| crystal | space group | case | method | longitudinal speed of sound in a polycrystal [km/s] | transverse speed of sound in a polycrystal [km/s] | elastic Debye temperature [K] | experimental value |
|---|---|---|---|---|---|---|---|
| InAlPSb | P2221 | - | HSE | 4.869 | 2.726 | 300.4 | - |
| gallium antimonide-I | - | at 3 GPa | PET-OMAD-S (machine-learned potential) | 4.064 | 2.107 | 234.1 | GaSb (F-43m) at ambient pressure: longitudinal speed of sound 4.3 km/s, transverse speed of sound 2.52 km/s, Debye temperature 266 K (referred to 0 K) |
| orthorhombic Mo$_{2}$NbCN$_{2}$ | Amm2 | - | GGA-PBEsol | 8.850 | 5.250 | 797.8 | - |
| cubic Cu$_{4}$ZrMg | F$\bar{4}$3m | - | PET-OMat-S (machine-learned potential) | 4.953 | 2.636 | 358.9 | - |
| orthorhombic NiFe$_{3}$Mn$_{4}$ | Fmm2 | - | GGA-PBEsol | 7.652 | 4.320 | 662.0 | - |
| tetragonal ordered Ta$_{1.75}$Nb$_{0.25}$Mo | I4/mmm | - | GGA-PBEsol | 4.721 | 2.203 | 288.5 | - |
| triclinic Ag$_{2}$BrICl$_{2}$ | P1 | - | rVV10 | 2.535 | 1.168 | 129.0 | - |
| monoclinic La$_{2}$Ba$_{2}$Te$_{3}$S | Cm | - | GGA-PBEsol | 3.742 | 2.080 | 212.9 | - |